Computed values

compound, space group, system, theory, remark, result
wet-chemical oxidation of silicon by an aqueous NH3/H2O2 mixture as modeled at the Si-Si bond of the SiH(OH)2-SiH3 cluster, -, "multi-step oxidation pathway, 3 extra explicit waters, 1 mol L⁻¹ pre-associated etchant", LC-ωPBE-D3(BJ)/SMD//B3LYP-D4, this method missed its lab check; the change with temperature is unreliable, log10 of the Eyring rate constant per bond (s⁻¹) at 80 °C and 1 M preassociated etchant 1.5
"stepped (0001) surface of 4H-SiC (bilayer step height), all other surface sites capped by H", -, "reaction GeH4(g) → GeH3* + H* (dissociative adsorption) at two neighbouring atoms of a step's edge (bare C and bare C), lateral cell area of 2.62 nm²", RPBE//r2SCAN+rVV10, r2SCAN+rVV10 missed its lab check on barriers; a spin crossing wasn't calculated; its electronic state is in doubt; the saddle covers only part of the step, "activation barrier relative to the adsorbed state 0.23 eV; apparent activation energy (TS relative to the separated reactants) 0.35 eV; reverse activation energy 3.24 eV; energetic span δE, max(Ej − Ei) with state j after state i 0.35 eV"
hydroxylated m-ZrO2(-111) slab with 4.5 bridge-bonded OH per nm² of surface, -, "intact adsorbed tBuCOOH, adsorbed at a surface density of 0.75 × 10¹⁴ per cm²", r2SCAN on r2SCAN+rVV10 geometries, "at best metastable, as a reacted form is lower", adsorption-induced vacuum level shift ΔE_vac (relative to the surface without adsorbate) -0.39 eV
"freestanding HfO2 membrane with (011) faces and 8 cation layers, derived from the polar oIII polymorph (Pca2_1)", -, "c as the polar axis, uptake of 3 NH3 per surface in a 37 Å² cell", PBEsol on r2SCAN+rVV10 geometries, not checked against measurements; includes the effect of the field from its faces' net charge; the bare film is only metastable; it may have no barrier to the lower form; only metastable, E_ads per NH3 on the clean slab (negative if exothermic) -1.027 eV
amorphous oxide of In and Ga in the atomic ratio 1:1, -, "In atom (bonded to 5 O; to 6 O without the defect; 2.64 Å from the defect) at an O vacancy holding one H (charge +1; as H on metal; the missing O was bonded to 3 In and 1 Ga; nearest metals Ga at 1.9 Å, In at 2.3 Å, In at 2.6 Å, In at 2.7 Å and Ga at 3.6 Å)", DFT-r2SCAN, "not checked against measurements; a learned potential made the glass; without the cell's charged background, about 0.2 eV higher per unit of positive charge; with the core hole its sign may differ", In 1s BE shift (initial state only) vs. mean In BE of the defect-free film 0.49 eV; initial-state In 1s core-level binding energy shift relative to the same atom in the defect-free structure 0.26 eV
nickel, #225, fully relaxed (110)[001] shear deformation, DFT-PBEsol, -, true stress in shear at 1.4% strain 2.11 GPa; true stress in shear at 3.5% strain 5.23 GPa; true stress in shear at 7% strain 10.3 GPa; true stress in shear at 10.5% strain 15.0 GPa; true stress in shear at 14% strain 19.4 GPa
the aqueous equilibrium [Fe(CH2N5)(H2O)5]⁺ + CH2N5⁻ ⇌ [Fe(CH2N5)2(H2O)4] + H2O, -, "ligand, in any protonation state: 5-aminotetrazolate", LC-ωPBE-D3(BJ)/SMD//B3LYP-D4 with no outer waters, the same calculation in ωB97M-V/SMD missed its lab check; the method's mean absolute error on like measurements is 10.4 log units, binding constant expressed as log10 K at 25 °C 5.3
glassy HfAl2O5, -, "one triplet O2 molecule, at one cell's bottleneck, in a ring of 3 Al, 1 Hf and 4 O atoms, centred 1.84 Å from the nearest atom of the undisturbed glass, closest contact O to O 2.11 Å", rev-vdW-DF2 on r2SCAN+rVV10 geometries, "not checked against measurements; a learned potential made the glass; bonds of the glass change; the search can miss sites where the gas takes an electron or reacts; for the intact gas, which may also react with the glass; the gas is partly an ion, which semilocal DFT favours; some of the gas's spin passes to the glass; another electronic state may be lower; a lower path may be missing", "Ea for permeation (highest transition state on the easiest route through the glass vs. the free gas) 3.20 eV; activation energy for diffusion, from the most stable site to the top of the easiest path through the glass 2.46 eV"
"GaN (wurtzite), Mg content 12.5% and W content 4.17% of cation sites", -, "cell relaxed to zero stress, single Ga40Mg6W2N48 SQS, all units switched together via the layered hexagonal phase", HSE06 on r2SCAN+rVV10 geometries, not checked against measurements, switching barrier Eb 338.6 meV per formula unit
N on Si's site near the interface of SiO2 on Si(001) (model 3), -, 7.3 angstroms inside the silicon from interface 1, TASK, one site in one model; one charge is only metastable; the same calculation in HSE06 missed its lab check, "Et − Ev (+1/0), Si -0.02 eV"
polar orthorhombic (Pca21) HfO2 with La on 6.25% of the cation sites and H on 3.12% of the anion sites, -, "stress-free, one quasi-random Hf30La2O62H2 cell, single domain, axis 1 the long one and 3 along the polarization as counted from fluorite", DFT-PBEsol, not checked against measurements, elastic stiffness constant C11 357 GPa; elastic stiffness constant C22 370 GPa; elastic stiffness constant C33 363 GPa; elastic stiffness constant C23 127 GPa; elastic stiffness constant C13 111 GPa; elastic stiffness constant C12 143 GPa
B2H6/Si(100)-(2×1)-F (one F bonded to each dimer atom), -, associative (non-dissociative) adsorption at 0.85 nm⁻², rev-vdW-DF2//r2SCAN+rVV10, not checked against measurements, adsorption energy E_ads (negative = exothermic) -0.21 eV
a (100) superlattice of anatase TiO2 and SiO2, -, "2 and 2 cation planes in turn, stress-free, space group P2/m, the ideal anatase cell's axes", PBEsol on r2SCAN+rVV10 geometries, this method missed its lab check, aa component of the electronic dielectric tensor 4.26; bb component of the electronic dielectric tensor 5.05; optical permittivity ε∞ along c 4.55
titanium monoaluminide, #123, "isolated [100] wire in vacuum, 0.56 nm in diameter,, indices of the four-atom cell, 6 atoms per repeat, Al3Ti3", RPBE on rescaled r2SCAN geometries, not checked against measurements, "per-atom excess energy E_exc vs. bulk (0 K) 1.472 eV atom⁻¹; energy relative to bulk, normalised to the nominal surface area (T = 0 K) 1.99 J/m^2"
bixbyite In2O3, Ia-3, "B on O's site, charge +5, B relaxed off the site, like an interstitial beside a vacancy, no free-carrier scattering, 1e20 defects/cm³", r2SCAN + T-matrix and Boltzmann transport, this method missed its lab check on dopants that give free carriers; the defect's scattering is probably a little low, lattice thermal conductivity κL at 200 K 12.3 W/(m K); lattice thermal conductivity κL at 400 K 6.87 W/(m K); lattice thermal conductivity κL at 600 K 5.03 W/(m K)
NH-terminated TiN(111) (1 ML of NH on the sites of the next N layer), -, "Cl atom (bonded to Al; accepting 2 H bonds from N; one of 3 alike) of intact adsorbed AlCl3, adsorbed at a surface density of 1.08 × 10¹⁴ per cm²", PBEsol ΔSCF on r2SCAN+rVV10 geometries, not checked against measurements; an idealized termination; a bond of the surface opens, "BE(Cl 2p3/2) + Φ(adsorbate-free surface) − BE(Cl 2p3/2, Cl bonded to Al in AlCl3 gas) -4.74 eV"
amorphous In-Ga-Zn-O (In:Ga:Zn = 1:2:1), -, "O atom (bonded to 1 In, 1 Ga and 1 Zn; 3.30 Å from the defect) at an O vacancy holding one H (charge +1; as H on metal; the missing O was bonded to 1 In and 2 Ga; nearest metals Ga at 1.8 Å, Ga at 2.2 Å, In at 3.3 Å, In at 3.4 Å and Ga at 3.5 Å)", DFT-r2SCAN, "not checked against measurements; a learned potential made the glass; without the cell's charged background, about 0.2 eV higher per unit of positive charge; with the core hole its sign may differ", O 1s BE shift (initial state only) vs. mean O BE of the defect-free film -0.20 eV; initial-state O 1s core-level binding energy shift relative to the same atom in the defect-free structure 0.32 eV
GaP (space group F-43m) doped with Si to 1.5×10²¹ cm⁻³ (6.25% substitution of P), -, "periodically repeated neutral dopants, lattice constants fixed at the undoped r2SCAN values, no SOC", TASK on r2SCAN geometries, not checked against measurements, "dopant scattering strength for holes 0.29 eV from the band edge at scattering vector 0.81 Å⁻¹, as rms matrix element times cell volume 130 eV Å³"
ZrSiO4, I41/amd, "interstitial C, with the pure elements as reservoirs", DFT-HSE06, a lower state may be missing; not checked against measurements, charge-state -2 formation energy (EF at the VB maximum) 15.28 eV
gas-phase ion-pair formation e⁻ + SbCl2(NHtBu) → SbCl2⁻ + NHtBu⁺ (rearranged) + e⁻, -, -, B2GP-PLYP-D3(BJ)//ωB97X-D3(BJ), not checked against measurements; a ground state's spin is unsure, thermodynamic threshold energy at 0 K 5.84 eV
amorphous oxide of In and Zn in the atomic ratio 1:5, -, "O atom (bonded to 2 In and 2 Zn at 1.90 to 2.18 Å), no defects, quench #5", HSE06 on r2SCAN geometries, such values missed their lab check; a learned potential made the glass, ¹⁷O quadrupole coupling constant (C_Q) -2.62 MHz
the gas-phase dissociative electron attachment e⁻ + SiMe3(hfac) → SiMe3 + hfac⁻, -, hfac: hexafluoroacetylacetonato, PBE0-D3(BJ)//ωB97X-D3(BJ), not checked against measurements, thermodynamic threshold energy at 0 K 0.42 eV
amorphous In-Zn oxide (In:Zn = 1:2), -, "O atom (neighbours Zn at 2.00 Å (which has 4 O), Zn at 2.05 Å (4 O), In at 2.20 Å (6 O), In at 2.22 Å (5 O)), defect-free, quenched sample 7", DFT-r2SCAN, not checked against measurements; a learned potential made the glass, O 1s BE shift (initial state only) vs. mean O BE of the defect-free film -0.20 eV
"Zn2SnO4 (P4122), with 6.25% of Zn replaced by In (1.5 × 10^21 cm^-3)", -, "neutral impurity under periodic boundary conditions, site surrounded by 6 O, site-symmetry group 2, cell held at the undoped r2SCAN lattice, without spin-orbit coupling", HSE06 on r2SCAN geometries, "not checked against measurements; another form is close in energy, and other methods may prefer it", "host-core-aligned shift of the valence band maximum (VBM) with doping -0.068 eV; valence-band-edge spectral weight after doping 96 %; indium character of the valence band edge 0.3 %; shift of the conduction band minimum on doping, referenced to the host atomic cores -0.273 eV; unfolded spectral weight of the conduction band minimum 99 %; In share of the CB edge 3.3 %"